Relaxed structures from a DFT study of these cases:
- tetrakis(dimethylamido)hafnium adsorbed on a full inhibitor layer of FC6H4NH2 (bound by FC6H4NH2 → C6H5NF* + ½ H2; 2.7 per nm²) on bare W(110)
- the reaction Hf(NMe2)4 → C8H23HfN4* + H* (by C-H scission; Hf(NMe2)4 = tetrakis(dimethylamido)hafnium) at a full inhibitor layer of FC6H4NH2 (bound by FC6H4NH2 → C6H5NF* + ½ H2; 2.7 per nm²) on bare W(110)
- tetrakis(dimethylamido)hafnium adsorbed on a full inhibitor layer of FC6H4NH2 (bound by FC6H4NH2 → C6H5NF* + ½ H2; 2.7 per nm²), less one molecule per cell, on bare W(110)
- the reaction Hf(NMe2)4 → C8H23HfN4* + H* (by C-H scission; Hf(NMe2)4 = tetrakis(dimethylamido)hafnium) at a full inhibitor layer of FC6H4NH2 (bound by FC6H4NH2 → C6H5NF* + ½ H2; 2.7 per nm²), less one molecule per cell, on bare W(110)

They can include metastable forms and reference structures, such as a clean host or a free molecule. Learned potentials proposed many of the starting structures, and made any amorphous part.

A slab (C32F4H44HfN8W84), relaxed in r2SCAN+rVV10 with the first 42 atoms held:
173
Lattice="12.9382 0 0 -5.9863 11.47 0 0 0 30" pbc="T T F"
W 3.862 0.273 6
W 11.586 0.819 6
W 6.373 1.365 6
W 1.159 1.912 6
W 8.883 2.458 6
W 3.669 3.004 6
W -1.545 3.55 6
W 6.179 4.096 6
W 0.965 4.643 6
W 8.69 5.189 6
W 3.476 5.735 6
W -1.738 6.281 6
W 5.986 6.827 6
W 0.772 7.374 6
W 8.497 7.92 6
W 3.283 8.466 6
W -1.931 9.012 6
W 5.793 9.558 6
W 0.579 10.104 6
W -4.635 10.651 6
W 3.09 11.197 6
W 0 0 8.235
W 7.724 0.546 8.235
W 2.51 1.092 8.235
W 10.235 1.639 8.235
W 5.021 2.185 8.235
W -0.193 2.731 8.235
W 7.531 3.277 8.235
W 2.317 3.823 8.235
W 10.042 4.37 8.235
W 4.828 4.916 8.235
W -0.386 5.462 8.235
W 7.338 6.008 8.235
W 2.124 6.554 8.235
W -3.09 7.101 8.235
W 4.635 7.647 8.235
W -0.579 8.193 8.235
W 7.145 8.739 8.235
W 1.931 9.285 8.235
W -3.283 9.832 8.235
W 4.441 10.378 8.235
W -0.772 10.924 8.235
W 3.848 0.284 10.438
W 0.936 4.648 10.447
W 0.79 7.393 10.435
W 8.523 7.897 10.448
W 3.296 8.476 10.43
W -4.643 10.637 10.429
W 11.596 0.807 10.479
W 6.383 1.374 10.503
W 1.148 1.929 10.498
W 8.871 2.456 10.485
W 3.652 3.011 10.492
W -1.565 3.518 10.476
W 6.158 4.089 10.461
W 8.672 5.175 10.483
W 3.464 5.734 10.485
W -1.738 6.279 10.496
W 6.007 6.815 10.462
W -1.921 9.018 10.473
W 5.805 9.555 10.462
W 0.605 10.108 10.504
W 3.095 11.209 10.501
W 2.54 1.057 12.583
W 4.799 4.915 12.616
W -0.455 5.437 12.575
W 7.329 6.034 12.616
W 2.128 6.581 12.603
W -3.256 9.789 12.621
W 10.219 1.597 12.677
W 4.96 2.199 12.667
W -0.253 2.76 12.735
W 7.436 3.284 12.725
W 10.002 4.42 12.746
W -3.076 7.156 12.68
W 4.624 7.602 12.713
W -0.444 8.174 12.745
W 7.189 8.713 12.657
W 1.998 9.288 12.655
W 4.525 10.3 12.693
W -0.813 11.008 12.657
W -5.859 11.426 12.702
W 2.189 3.923 12.818
W 7.758 0.562 12.862
C -2.156 8.561 14.179
N 3.593 1.848 14.352
N 11.481 2.097 14.378
N 1.557 10.403 14.405
C 0.259 9.792 14.55
C -2.156 10.078 14.503
C 10.194 2.623 14.609
C 3.388 4.317 14.622
C 2.846 2.992 14.735
C 2.316 5.348 14.665
H 2.748 6.368 14.712
C 6.437 7.659 14.66
C 9.123 1.587 14.757
C 7.742 2.086 14.797
H 4.452 4.542 14.849
C 4.975 7.637 14.816
C 4.306 8.929 14.767
C 6.456 10.135 14.781
C -0.863 10.698 14.774
N -5.824 11.353 14.828
H 11.785 1.295 14.945
C 1.408 2.912 14.91
C 7.533 3.521 14.92
C 9.995 4.032 14.936
C -1.142 7.81 14.907
C 7.174 8.888 14.87
C 5.005 10.192 14.857
H 1.027 1.9 14.961
C 8.628 4.435 14.975
H 6.903 6.735 15.022
C 0.121 8.426 15.009
H 3.75 1.186 15.109
H 3.307 8.88 15.183
H -2.949 10.429 15.17
H 6.999 1.506 15.337
H -1.316 6.837 15.35
H 8.153 8.856 15.342
H 2.112 10.42 15.26
H -4.912 11.227 15.259
H 8.409 5.42 15.377
H 9.359 0.784 15.455
H -2.216 4.561 15.54
H 0.962 7.934 15.474
H 4.609 10.953 15.522
H -0.757 11.431 15.573
F 6.428 3.9 15.659
C 1.279 5.109 15.683
C 0.773 3.887 15.811
F 4.52 6.797 15.836
F 0.983 6.117 16.528
H 0.063 3.583 16.569
F -3.186 8.704 16.703
H 1.908 0.837 16.811
H -2.776 11.241 17.403
H 12.519 0.32 17.496
H 6.165 6.104 17.5
H -1.128 9.38 17.573
C 2.249 0.224 17.669
H 8.368 5.019 17.777
N -4.692 10.682 18.04
H 5.934 7.751 18.091
C 6.443 6.804 18.3
N 7.869 6.992 18.376
H -0.233 8.08 18.374
C 6.964 11.252 18.359
H 2.437 0.946 18.484
Hf -4.02 8.752 18.54
C -0.879 8.958 18.547
C 8.565 5.743 18.587
H 9.648 5.901 18.628
H 6.259 10.473 18.66
H -0.273 9.689 19.108
H 0.071 0.508 19.19
H 6.02 6.4 19.236
N -2.077 8.6 19.269
H 8.265 5.25 19.527
H -1.093 7.121 20.413
C -1.754 7.994 20.539
N 8.159 9.098 20.528
H -3.961 11.025 20.583
H 7.317 7.219 20.89
H -2.659 7.67 21.056
H -1.226 8.697 21.205
C -4.501 10.327 21.225
C 7.47 8.175 21.39
H -5.425 10.823 21.569
H 6.486 8.561 21.704
H -3.892 10.15 22.128
H 8.033 7.992 22.322

A slab (C32F4H44HfN8W84), relaxed in r2SCAN+rVV10 with the first 42 atoms held:
173
Lattice="12.9382 0 0 -5.9863 11.47 0 0 0 30" pbc="T T F"
W 3.862 0.273 6
W 11.586 0.819 6
W 6.373 1.365 6
W 1.159 1.912 6
W 8.883 2.458 6
W 3.669 3.004 6
W -1.545 3.55 6
W 6.179 4.096 6
W 0.965 4.643 6
W 8.69 5.189 6
W 3.476 5.735 6
W -1.738 6.281 6
W 5.986 6.827 6
W 0.772 7.374 6
W 8.497 7.92 6
W 3.283 8.466 6
W -1.931 9.012 6
W 5.793 9.558 6
W 0.579 10.104 6
W -4.635 10.651 6
W 3.09 11.197 6
W 0 0 8.235
W 7.724 0.546 8.235
W 2.51 1.092 8.235
W 10.235 1.639 8.235
W 5.021 2.185 8.235
W -0.193 2.731 8.235
W 7.531 3.277 8.235
W 2.317 3.823 8.235
W 10.042 4.37 8.235
W 4.828 4.916 8.235
W -0.386 5.462 8.235
W 7.338 6.008 8.235
W 2.124 6.554 8.235
W -3.09 7.101 8.235
W 4.635 7.647 8.235
W -0.579 8.193 8.235
W 7.145 8.739 8.235
W 1.931 9.285 8.235
W -3.283 9.832 8.235
W 4.441 10.378 8.235
W -0.772 10.924 8.235
W 3.843 0.284 10.449
W 0.933 4.637 10.44
W 0.789 7.387 10.43
W 3.3 8.469 10.427
W 11.591 0.802 10.478
W 6.384 1.361 10.498
W 1.144 1.91 10.485
W 8.868 2.457 10.488
W 3.659 3.006 10.467
W -1.567 3.517 10.465
W 6.163 4.088 10.467
W 8.675 5.189 10.491
W 3.473 5.737 10.471
W -1.741 6.272 10.489
W 6.009 6.814 10.466
W 8.526 7.908 10.466
W -1.934 9.022 10.469
W 5.808 9.554 10.464
W 0.605 10.112 10.491
W -4.638 10.644 10.451
W 3.092 11.206 10.497
W 2.525 1.115 12.643
W 2.217 3.875 12.641
W 4.77 4.904 12.634
W -0.443 5.408 12.56
W 7.326 6.042 12.617
W 2.114 6.558 12.598
W 1.999 9.278 12.642
W 10.196 1.604 12.673
W 4.975 2.192 12.654
W -0.279 2.78 12.696
W 7.44 3.279 12.734
W -3.022 7.194 12.738
W 4.611 7.582 12.723
W -0.453 8.183 12.653
W 7.17 8.73 12.666
W -3.242 9.806 12.663
W 4.501 10.299 12.689
W -0.826 10.948 12.682
W -5.888 11.463 12.714
W 9.986 4.424 12.754
W 7.763 0.534 12.86
N 3.812 1.865 14.408
N 11.486 2.175 14.375
N 1.503 10.341 14.411
C 3.326 4.237 14.496
C 10.178 2.663 14.589
C 0.183 9.77 14.554
C 9.133 1.589 14.748
H 4.379 4.639 14.681
C 2.208 5.172 14.692
H 2.516 6.257 14.673
C 6.352 7.697 14.671
C -2.51 8.693 14.685
C -2.241 10.178 14.657
C 7.735 2.039 14.803
C 4.897 7.641 14.83
C -1.329 7.821 14.773
C 4.203 8.917 14.772
C 7.044 8.954 14.848
C 6.31 10.187 14.759
C -0.877 10.719 14.816
N 6.968 11.406 14.838
H 11.8 1.362 14.929
C 7.473 3.451 14.936
C 9.929 4.07 14.91
C 8.523 4.414 14.888
C -0.012 8.37 14.854
C 4.866 10.202 14.855
C 3.093 2.894 15.025
H 6.846 6.797 15.047
H 3.979 1.101 15.05
H -1.496 6.852 15.227
H 0.801 7.785 15.248
H 3.201 8.852 15.172
H -2.988 10.715 15.247
H 7.014 1.421 15.331
H 8.263 5.396 15.272
H 7.994 8.962 15.346
H 2.04 10.363 15.28
H -5.051 11.29 15.253
H 9.395 0.817 15.47
H 4.44 10.961 15.503
H 5.326 0.012 15.564
H -2.345 4.597 15.588
F 6.363 3.808 15.666
C 1.296 4.852 15.745
F 4.462 6.772 15.835
F -3.322 8.367 15.827
F 0.344 5.772 16.04
C 2.195 2.673 16.051
H 2.094 1.676 16.469
C 1.313 3.693 16.457
H 11.461 2.162 16.974
H 2.051 7.816 16.971
H 0.513 9.807 17.094
H 0.579 3.529 17.234
H 5.445 9.498 17.192
H 9.027 2.548 17.256
H 12.237 0.853 17.879
C 11.468 1.628 17.935
H 7.082 9.587 17.853
C 2.395 8.121 17.971
H 6.146 8.08 17.967
C 6.076 9.176 18.032
H 3.416 7.752 18.083
C 0.979 10.053 18.058
N 10.175 1.053 18.239
C 9.137 2.067 18.238
N 2.338 9.558 18.156
H 0.948 11.143 18.172
H 8.166 1.637 18.504
H -1.162 2.359 18.702
H 1.755 7.592 18.696
H 0.33 9.622 18.837
H 9.35 2.864 18.968
Hf 3.812 10.678 19.051
N 5.515 9.62 19.293
C 6.292 9.194 20.432
H 7.318 9.588 20.392
H 6.368 8.098 20.482
N 3.086 11.089 20.897
H 1.901 9.358 21.006
H 10.102 1.436 21.105
H 5.829 9.546 21.356
C 2.142 10.243 21.599
C 9.399 0.807 21.657
H 1.201 10.773 21.811
H 8.504 1.41 21.873
H 9.86 0.554 22.623
H 2.546 9.902 22.564

A slab (C32F4H44HfN8W84), relaxed in r2SCAN+rVV10 with the first 42 atoms held:
173
Lattice="12.9382 0 0 -5.9863 11.47 0 0 0 30" pbc="T T F"
W 3.862 0.273 6
W 11.586 0.819 6
W 6.373 1.365 6
W 1.159 1.912 6
W 8.883 2.458 6
W 3.669 3.004 6
W -1.545 3.55 6
W 6.179 4.096 6
W 0.965 4.643 6
W 8.69 5.189 6
W 3.476 5.735 6
W -1.738 6.281 6
W 5.986 6.827 6
W 0.772 7.374 6
W 8.497 7.92 6
W 3.283 8.466 6
W -1.931 9.012 6
W 5.793 9.558 6
W 0.579 10.104 6
W -4.635 10.651 6
W 3.09 11.197 6
W 0 0 8.235
W 7.724 0.546 8.235
W 2.51 1.092 8.235
W 10.235 1.639 8.235
W 5.021 2.185 8.235
W -0.193 2.731 8.235
W 7.531 3.277 8.235
W 2.317 3.823 8.235
W 10.042 4.37 8.235
W 4.828 4.916 8.235
W -0.386 5.462 8.235
W 7.338 6.008 8.235
W 2.124 6.554 8.235
W -3.09 7.101 8.235
W 4.635 7.647 8.235
W -0.579 8.193 8.235
W 7.145 8.739 8.235
W 1.931 9.285 8.235
W -3.283 9.832 8.235
W 4.441 10.378 8.235
W -0.772 10.924 8.235
W 3.843 0.284 10.448
W 0.933 4.637 10.44
W 0.789 7.387 10.431
W 3.299 8.47 10.428
W 11.592 0.802 10.477
W 6.384 1.361 10.499
W 1.144 1.91 10.484
W 8.869 2.458 10.487
W 3.658 3.006 10.467
W -1.567 3.517 10.466
W 6.163 4.088 10.465
W 8.675 5.188 10.492
W 3.473 5.737 10.471
W -1.741 6.271 10.491
W 6.009 6.814 10.466
W 8.525 7.907 10.466
W -1.934 9.022 10.47
W 5.808 9.554 10.465
W 0.606 10.112 10.492
W -4.638 10.644 10.451
W 3.093 11.206 10.497
W 2.526 1.115 12.643
W 2.215 3.875 12.644
W 4.769 4.903 12.633
W -0.444 5.406 12.563
W 7.323 6.041 12.616
W 2.114 6.558 12.597
W 1.999 9.279 12.646
W 10.2 1.607 12.673
W 4.973 2.192 12.654
W -0.279 2.778 12.695
W 7.441 3.279 12.731
W -3.024 7.192 12.738
W 4.611 7.583 12.723
W -0.452 8.182 12.653
W 7.169 8.729 12.669
W -3.241 9.804 12.663
W 4.503 10.301 12.692
W -0.828 10.948 12.681
W -5.884 11.462 12.712
W 9.985 4.425 12.759
W 7.761 0.536 12.856
N 3.806 1.866 14.408
N 11.491 2.17 14.379
N 1.505 10.347 14.414
C 3.328 4.239 14.496
C 10.183 2.655 14.599
C 0.186 9.775 14.556
C 9.134 1.585 14.744
H 4.382 4.639 14.679
C 2.213 5.178 14.695
H 2.524 6.261 14.671
C 6.346 7.691 14.671
C -2.505 8.692 14.685
C -2.24 10.179 14.656
C 7.735 2.038 14.787
C 4.889 7.642 14.828
C -1.322 7.823 14.777
C 4.206 8.923 14.759
C 6.317 10.179 14.753
C -0.876 10.723 14.813
N 6.982 11.397 14.828
H 11.8 1.351 14.923
C 7.477 3.454 14.928
C 9.934 4.059 14.923
C 8.535 4.409 14.915
C -0.007 8.376 14.857
C 7.045 8.943 14.851
C 4.874 10.204 14.859
C 3.09 2.897 15.025
H 6.835 6.786 15.044
H 3.973 1.102 15.052
H 3.199 8.864 15.147
H -1.487 6.855 15.232
H 0.808 7.79 15.246
H -2.985 10.714 15.248
H -5.039 11.281 15.247
H 7.011 1.423 15.315
H 8.277 5.391 15.302
H 7.996 8.946 15.349
H 2.027 10.391 15.293
H 9.391 0.791 15.443
H 4.464 10.946 15.537
H 5.325 0.019 15.558
H -2.328 4.591 15.584
F 6.362 3.809 15.656
C 1.308 4.866 15.756
F 4.445 6.791 15.845
F -3.316 8.366 15.828
C 2.191 2.679 16.052
F 0.373 5.798 16.066
H 2.084 1.681 16.468
C 1.318 3.704 16.463
H 2.061 8.315 16.949
H -0.646 1.355 16.968
H 0.589 3.547 17.246
H 0.136 9.818 17.219
H 8.537 1.862 17.305
H 6.406 10.327 17.295
H 3.56 8.658 17.806
H 11.116 2.285 17.915
H 7.016 2.539 17.902
C 2.472 8.729 17.883
C 11.811 1.441 17.952
C 8.081 2.409 18.143
H 8.543 3.409 18.149
N 2.044 10.098 18.108
C 0.595 10.188 18.147
N 11.124 0.223 18.319
C 6.025 10.546 18.301
H 0.277 11.224 18.294
H -0.335 1.691 18.678
H 2.142 8.055 18.69
H 5.511 9.646 18.658
H 0.165 9.585 18.964
H 6.895 10.701 18.959
Hf 3.276 11.422 19.107
N 8.286 1.697 19.387
H 6.634 2.52 20.414
C 7.72 2.38 20.525
H 8.161 3.379 20.657
N 3.564 10.587 20.93
H 1.644 9.73 20.97
H 5.531 11.265 21.202
H 7.9 1.808 21.436
C 2.553 9.775 21.577
H 2.898 8.742 21.735
C 4.782 10.654 21.71
H 5.214 9.655 21.875
H 2.278 10.18 22.561
H 4.602 11.098 22.7

A slab (C32F4H44HfN8W84), relaxed in r2SCAN+rVV10 with the first 42 atoms held:
173
Lattice="12.9382 0 0 -5.9863 11.47 0 0 0 30" pbc="T T F"
W 3.862 0.273 6
W 11.586 0.819 6
W 6.373 1.365 6
W 1.159 1.912 6
W 8.883 2.458 6
W 3.669 3.004 6
W -1.545 3.55 6
W 6.179 4.096 6
W 0.965 4.643 6
W 8.69 5.189 6
W 3.476 5.735 6
W -1.738 6.281 6
W 5.986 6.827 6
W 0.772 7.374 6
W 8.497 7.92 6
W 3.283 8.466 6
W -1.931 9.012 6
W 5.793 9.558 6
W 0.579 10.104 6
W -4.635 10.651 6
W 3.09 11.197 6
W 0 0 8.235
W 7.724 0.546 8.235
W 2.51 1.092 8.235
W 10.235 1.639 8.235
W 5.021 2.185 8.235
W -0.193 2.731 8.235
W 7.531 3.277 8.235
W 2.317 3.823 8.235
W 10.042 4.37 8.235
W 4.828 4.916 8.235
W -0.386 5.462 8.235
W 7.338 6.008 8.235
W 2.124 6.554 8.235
W -3.09 7.101 8.235
W 4.635 7.647 8.235
W -0.579 8.193 8.235
W 7.145 8.739 8.235
W 1.931 9.285 8.235
W -3.283 9.832 8.235
W 4.441 10.378 8.235
W -0.772 10.924 8.235
W 3.843 0.284 10.45
W 0.933 4.636 10.439
W 0.79 7.387 10.429
W 3.3 8.469 10.428
W 11.592 0.801 10.479
W 6.384 1.361 10.497
W 1.144 1.908 10.484
W 8.867 2.457 10.488
W 3.658 3.005 10.466
W -1.568 3.517 10.465
W 6.162 4.089 10.464
W 8.676 5.19 10.495
W 3.473 5.738 10.471
W -1.741 6.272 10.49
W 6.01 6.813 10.466
W 8.526 7.908 10.465
W -1.935 9.024 10.47
W 5.808 9.554 10.467
W 0.607 10.114 10.492
W -4.637 10.644 10.453
W 3.092 11.206 10.498
W 2.525 1.115 12.645
W 2.218 3.873 12.64
W 4.768 4.901 12.632
W -0.442 5.404 12.56
W 7.322 6.04 12.616
W 2.112 6.557 12.596
W -0.455 8.177 12.65
W 1.996 9.282 12.643
W 10.196 1.605 12.67
W 4.977 2.192 12.652
W -0.275 2.775 12.691
W 7.442 3.278 12.722
W -3.021 7.193 12.737
W 4.61 7.58 12.722
W 7.17 8.729 12.667
W -3.239 9.805 12.665
W 4.501 10.297 12.693
W -0.822 10.948 12.678
W -5.885 11.457 12.72
W 9.992 4.429 12.755
W 7.765 0.541 12.87
N 3.82 1.862 14.41
N 11.498 2.163 14.366
N 1.516 10.346 14.416
C 3.324 4.233 14.498
C 10.194 2.66 14.587
C 0.2 9.775 14.567
C 9.129 1.605 14.748
H 4.371 4.641 14.687
C 2.198 5.162 14.686
H 2.501 6.249 14.673
C 6.348 7.684 14.664
C -2.5 8.707 14.687
C -2.225 10.19 14.657
C 7.741 2.086 14.801
C 4.892 7.631 14.826
C -1.323 7.829 14.767
C -0.002 8.374 14.848
C 4.204 8.909 14.768
C 6.31 10.174 14.774
C -0.859 10.722 14.815
N 6.972 11.393 14.846
H 11.808 1.347 14.916
C 7.515 3.512 14.924
C 9.972 4.061 14.936
C 7.041 8.939 14.854
C 4.866 10.194 14.863
C 3.096 2.887 15.026
C 8.593 4.442 14.967
H 6.84 6.778 15.032
H 3.992 1.102 15.056
H -1.493 6.862 15.224
H 0.811 7.782 15.233
H 3.196 8.843 15.152
H -2.97 10.733 15.241
H 7.998 8.941 15.342
H 2.05 10.36 15.288
H -5.046 11.278 15.257
H 7.023 1.493 15.361
H 8.355 5.425 15.361
H 5.355 0.04 15.528
H 9.37 0.823 15.466
H 4.437 10.945 15.518
F 6.392 3.895 15.633
H -2.249 4.59 15.553
C 1.277 4.83 15.727
F 4.458 6.765 15.835
F -3.306 8.39 15.839
C 2.196 2.66 16.049
F 0.308 5.741 16.008
C 1.297 3.672 16.442
H 2.102 1.664 16.471
H 1.918 7.663 16.93
H 11.589 1.302 16.976
H 5.332 2.104 17.012
H 0.552 3.5 17.207
H 10.15 2.246 17.394
H -0.337 8.867 17.444
H 5.087 0.441 17.589
H 3.387 8.407 17.552
H 5.67 10.329 17.621
C 10.837 1.48 17.758
H 7.501 3.313 17.823
C 2.341 8.208 17.784
C 5.508 1.415 17.852
N 10.132 0.264 18.096
N 1.623 9.435 18.059
N 6.912 1.296 18.171
C 0.217 9.189 18.337
C 5.072 10.679 18.475
H 11.377 1.886 18.63
C 7.453 2.568 18.629
H 2.304 7.52 18.642
H 4.932 1.806 18.705
H -0.274 10.1 18.708
Hf 2.24 11.279 18.65
H 4.536 9.81 18.877
H 8.476 2.447 19.013
H 0.087 8.415 19.107
H 5.765 11.016 19.26
H 6.853 2.992 19.447
N 2.389 11.199 20.689
H 9.877 1.198 20.785
H 0.934 9.711 20.984
C 9.255 0.591 21.449
C 1.593 10.365 21.561
H 9.932 0.01 22.094
H 8.697 1.277 22.106
H 2.224 9.721 22.193
H 0.961 10.961 22.237

A slab (C32F4H44HfN8W84), relaxed in r2SCAN+rVV10 with the first 42 atoms held:
173
Lattice="12.9382 0 0 -5.9863 11.47 0 0 0 30" pbc="T T F"
W 3.862 0.273 6
W 11.586 0.819 6
W 6.373 1.365 6
W 1.159 1.912 6
W 8.883 2.458 6
W 3.669 3.004 6
W -1.545 3.55 6
W 6.179 4.096 6
W 0.965 4.643 6
W 8.69 5.189 6
W 3.476 5.735 6
W -1.738 6.281 6
W 5.986 6.827 6
W 0.772 7.374 6
W 8.497 7.92 6
W 3.283 8.466 6
W -1.931 9.012 6
W 5.793 9.558 6
W 0.579 10.104 6
W -4.635 10.651 6
W 3.09 11.197 6
W 0 0 8.235
W 7.724 0.546 8.235
W 2.51 1.092 8.235
W 10.235 1.639 8.235
W 5.021 2.185 8.235
W -0.193 2.731 8.235
W 7.531 3.277 8.235
W 2.317 3.823 8.235
W 10.042 4.37 8.235
W 4.828 4.916 8.235
W -0.386 5.462 8.235
W 7.338 6.008 8.235
W 2.124 6.554 8.235
W -3.09 7.101 8.235
W 4.635 7.647 8.235
W -0.579 8.193 8.235
W 7.145 8.739 8.235
W 1.931 9.285 8.235
W -3.283 9.832 8.235
W 4.441 10.378 8.235
W -0.772 10.924 8.235
W 3.851 0.286 10.437
W 0.938 4.648 10.447
W 0.789 7.392 10.437
W 8.519 7.902 10.435
W 3.296 8.475 10.43
W -4.641 10.642 10.428
W 11.597 0.807 10.48
W 6.382 1.373 10.509
W 1.146 1.936 10.498
W 8.875 2.453 10.479
W 3.652 3.013 10.494
W -1.567 3.518 10.487
W 6.161 4.087 10.465
W 8.673 5.171 10.485
W 3.465 5.735 10.485
W -1.736 6.277 10.495
W 6.005 6.817 10.461
W -1.924 9.018 10.472
W 5.803 9.557 10.462
W 0.603 10.106 10.507
W 3.098 11.207 10.499
W 2.539 1.072 12.581
W 4.804 4.915 12.614
W -0.422 5.44 12.577
W 7.32 6.032 12.61
W 2.134 6.585 12.602
W 7.207 8.714 12.632
W -3.248 9.804 12.608
W 10.22 1.595 12.676
W 4.955 2.193 12.673
W -0.258 2.758 12.742
W -3.094 7.176 12.677
W 4.626 7.606 12.718
W 2.005 9.284 12.654
W 4.535 10.295 12.699
W -0.826 11 12.673
W -5.853 11.43 12.689
W 7.756 0.553 12.844
W 7.433 3.28 12.753
W 2.181 3.939 12.826
W 9.976 4.407 12.78
W -0.432 8.181 12.759
H -2.139 5.797 13.66
C -2.142 8.499 14.241
N 3.595 1.856 14.355
N 11.486 2.057 14.398
N 1.573 10.418 14.394
C -2.145 10.024 14.515
C 3.414 4.319 14.606
C 6.488 7.649 14.609
C 0.283 9.808 14.567
C 10.189 2.527 14.668
C 2.858 3.001 14.737
C 2.357 5.365 14.669
H 2.805 6.379 14.705
C 9.126 1.493 14.763
C 7.737 1.969 14.784
H 4.484 4.523 14.831
C 5.03 7.624 14.815
C 4.361 8.919 14.768
C 7.231 8.879 14.831
C 6.518 10.13 14.772
C -0.861 10.687 14.787
N -5.774 11.353 14.839
H 11.81 1.231 14.915
C 1.425 2.933 14.938
C 7.469 3.396 14.907
C 8.566 4.321 14.911
H 6.958 6.716 14.95
C -1.056 7.789 14.924
C 5.066 10.183 14.857
H 1.04 1.923 15.004
C 9.942 3.923 14.958
C 0.191 8.44 15.011
H 3.667 1.175 15.109
H -2.948 10.434 15.133
H 8.233 8.843 15.236
H 3.365 8.879 15.193
H 2.141 10.443 15.241
H -4.834 11.256 15.215
H 6.994 1.369 15.301
H 8.328 5.309 15.29
H -1.164 6.782 15.312
H 9.359 0.652 15.412
H 1.057 7.961 15.441
H 4.676 10.937 15.536
H -2.289 4.475 15.564
H -0.791 11.434 15.576
F 6.407 3.743 15.73
C 1.332 5.138 15.698
C 0.81 3.924 15.834
F 4.633 6.8 15.884
H 0.108 3.639 16.607
F 1.054 6.153 16.551
F 2.666 0.413 16.718
H -0.524 1.491 17.016
H -3.649 7.947 17.263
H 4.072 2.392 17.396
H 3.336 4.003 17.365
H -2.559 9.463 17.409
C -3.537 9.003 17.527
H 6.408 9.625 17.481
H 11.075 0.55 17.676
H 7.131 8.024 17.795
C 11.873 1.265 17.941
C 3.549 3.134 18.005
N -4.505 9.699 17.957
C 7.127 9.076 18.093
H 11.379 2.191 18.277
Hf 1.817 0.61 18.516
N 2.336 2.586 18.574
H 1.413 4.484 18.713
H 4.246 3.482 18.785
N -0.17 0.734 18.943
H 6.798 9.168 19.13
C 1.632 3.601 19.332
H 0.689 3.208 19.719
H 5.309 11.098 19.986
C 12.077 0.386 20.162
H 2.229 3.952 20.188
N -3.137 11.443 20.16
H 4.124 1.637 20.28
H -4.257 9.678 20.461
H 11.579 1.259 20.61
H 4.865 0.11 20.799
C 3.934 0.697 20.797
H -2.535 9.518 20.83
C -3.394 10.206 20.869
H 6.788 11.458 20.903
H 3.698 0.928 21.847
H -3.602 10.398 21.932
